Computed values

compound; space group; system; theory; remark; result; experiment
sphalerite (ZnS); -; +2.4% equibiaxial strain in (001); DFT (PBE); -; "minimum optical phonon frequency ω_min at the Γ point (imaginary modes negative) 248.5 cm⁻¹; mean electronic dielectric constant ε∞ 5.962; directionally averaged long-wavelength refractive index 2.442"; "unstrained ZnS (cubic, F-43m): refractive index = 2.3 (at 1060 nm, 298 K); unstrained ZnS (zinc blende, F-43m): electronic permittivity = 5.1"
trigonal Pb1 Se1 Te1 Zn1; P3m1; -; DFT (PBE); -; elastic modulus C44 -15.53 GPa; -
monoclinic Pt1 S4 Zr1; P2/c; -; r2SCAN+D3(BJ)-ATM; doubtful: it includes the strain energy of another functional's geometry; E_f -1.10 eV/atom; -
monoclinic Hf2 N5 W2; C2/m; -; PET-OMat-S (machine-learned potential); -; V/N 11.5 Å^3/atom; -
rhombohedral ordered In0.5Ga0.5N; R3m; uniaxial strain ∥ [0001]: -0.5%; GFN1-xTB (tight binding); -; "energy difference ΔE with respect to the unstrained lattice 0.141 meV per atom; uniaxial stress (tension positive) -0.628 GPa"; -
Cd2TeSe; P4mm; -; rev-vdW-DF2; -; density of states within about 0.4 eV of the Fermi energy 0.198 states/eV per atom; -
monoclinic Ge4 Si7 Sn3; Cm; -; GFN1-xTB (tight binding); -; V/N 24.5 Å^3/atom; -
monoclinic La1 O4 Ta1; P2/c; uniaxial strain ∥ [001]: -1%; r2SCAN meta-GGA; -; minimum optical phonon frequency ω_min at the Γ point (imaginary modes negative) 101.6 cm⁻¹; -